DFT results

compound  symmetry  system  functional  remark  result  experiment
C40 CrSi2  P6222  +1% uniaxial strain along [0001]  DFT-HSE06  -  calculated band gap E_g 1.24 eV  unstrained CrSi2 (P6222): band gap = 0.34 eV (300 K, bulk sample)
AlNi₈  #139  -  SCAN+rVV10  doubtful: it includes the strain energy of another functional's geometry  formation enthalpy -0.19 eV/atom  -